Calculated properties

step acac + O → CH3C(O)CHC(CH2)O + OH with all species adsorbed on copper (111), acac: acetylacetonate by harmonic transition-state theory on r2SCAN+rVV10//rev-vdW-DF2 (remark: the same calculation in rev-vdW-DF2 missed its lab check on barriers; a lower minimum lies just before the saddle) → log₁₀(k_1/s⁻¹), forward step, per site with θ = 1 for each adsorbed reactant, T = 200 °C 8.4, log₁₀(k_1/s⁻¹), forward step, per site with θ = 1 for each adsorbed reactant, T = 300 °C 8.9, log₁₀(k_1/s⁻¹), forward step, per site with θ = 1 for each adsorbed reactant, T = 400 °C 9.3
a-InZnO (In:Zn = 1:5), O atom (neighbours Zn at 2.03 Å (which has 3 O), Zn at 2.03 Å (5 O), Zn at 2.05 Å (4 O), Zn at 2.10 Å (4 O), Zn at 2.23 Å (5 O); 2.54 Å from the defect) at interstitial H (charge -1; as H on metal; nearest metals Zn at 1.6 Å, Zn at 1.7 Å, Zn at 2.4 Å, Zn at 2.6 Å and Zn at 3.1 Å) by LAK on r2SCAN geometries (remark: such values missed their lab check; a learned potential made the glass; usually not the lowest form at this charge) → ¹⁷O quadrupolar coupling constant C_Q 2.41 MHz, EFG tensor asymmetry 0.69
gaseous Mo(O)EtCl, name: chloro(ethyl)oxomolybdenum by B2GP-PLYP-D3(BJ)//ωB97X-D3(BJ) (remark: not checked against measurements) → vertical photodetachment energy of the anion in its rearranged form 2.26 eV
W (Im-3m), off-center C_W by DFT-r2SCAN (remark: not checked against measurements) → formation energy above that of the most favorable C site 1.50 eV
reaction Al(Me-amd)Cl* → Al(Me-amd)* + Cl* on Al-terminated RuAl(100), Me-amd: N,N'-dimethylacetamidinate by rev-vdW-DF2 → d_TS(Al-Cl), breaking bond 3.43 Å, transition-state imaginary-mode wavenumber with immobile slab atoms, sign dropped 50 cm-1, total net Bader charge of the adsorbed species in the TS geometry -1.25 e, zero-point energy correction to the forward activation energy -0.01 eV
ZnInGaO4 (R3m), Cr atom occupying a Zn lattice site, ordered model, charge +2, 2 unpaired electrons, no free-carrier scattering, averaged over directions by PBEsol (partly with r2SCAN force constants) + T-matrix and Boltzmann transport (remark: the same calculation in r2SCAN missed its lab check on dopants that give free carriers; the defect's scattering is probably a little low; leaves out scattering by the defect's spin or reorientation; the real, disordered material conducts heat much less well) → lattice heat conductivity for 1 × 10¹⁷ defects per cubic centimetre at 300 K 23.2 W/(m·K), phonon thermal conductivity at 300 K and a defect density of 1 × 10¹⁸ cm⁻³ 23.2 W/(m·K), lattice thermal conductivity (LTC) with 1 × 10^19 defects/cm^3 at T = 300 K 22.7 W/(m·K), phononic thermal conductivity at 300 K with 1 × 10²⁰ defects per cubic centimeter 19.8 W/(m·K), lattice part of the thermal conductivity at 300 K with 1 × 10²¹ defects per cm³ 12.4 W/(m·K)
pristine Ru(0001), reaction [C2H3O2]* + Ru(cymene)(chd) → [C2H3O2]Ru(cymene)* + chd (Ru(cymene)(chd) = (1,3-cyclohexadiene)(p-cymene)ruthenium) at a full inhibitor layer of acetic acid (bound by AcOH → C2H3O2* + ½ H2; 7.6 per nm²), less one molecule per cell,, 1.57 nm² cell, gas at 10 Pa by transition-state theory on rev-vdW-DF2//r2SCAN+rVV10 (remark: not checked against measurements; a spectator ligand has slipped on or left its metal; an unconfirmed saddle; with estimated vibrations) → log10 of the rate constant from the adsorbed state in s⁻¹ at 250 °C -12.3
TaPtTe5 (Cmcm), r2SCAN structure, axes a < b < c by LAK (remark: without dispersion, so weakly bound layers or chains may lie too far apart) → average Fermi velocity 7.94 ×10⁵ m/s
α-cristobalite SiO2(101) slab with single (Q3) silanols at a coverage of 4.9 nm⁻², surface Si atom (bonded to 3 O, and to S of the adsorbate; 1.4 Å below the adsorbate-free surface's top heavy atom) beside reacted atomic S (turned into HOS (with OH from the slab, on Si)), coverage 0.61 per nm² by r2SCAN on r2SCAN+rVV10 geometries (remark: other products may be lower) → ground-state partial charge on Si from Bader analysis 3.10 e, net Bader charge of the core-ionized silicon atom, core-hole charge included 2.85 e
Ga/V co-substituted anatase TiO2 with 1 Ga and 1 V on the Ti sublattice per 8 f.u., lowest arrangement found, stress-free, space group P-42m, the ideal anatase cell's axes a ≤ b by DFT-PBEsol (remark: not checked against measurements) → a 3.744 Å, b 3.744 Å, cell length c 9.628 Å, V/f.u. 33.74 Å³
bixbyite Sc2O3, B interstitial by r2SCAN with HSE06 band edges (remark: a lower state may be missing; a charge may not be stable; the host's gap may be too narrow) → (1+/0) defect level above the top of the valence band 4.39 eV, (1+/0) defect level below the bottom of the conduction band 1.30 eV, (0/1-) defect level above the top of the valence band 4.61 eV, (0/1-) defect level below the bottom of the conduction band 1.08 eV
the gas-phase dissociation ReO2Cl⁺ → ReO2⁺ + Cl by ωB97M-V//ωB97X-D3(BJ) (remark: not checked against measurements; a ground state's spin is unsure) → 0 K dissociation energy 4.20 eV